- molybdenum diselenide, nanosheet: GGA-PBEsol electron affinity 3.76 eV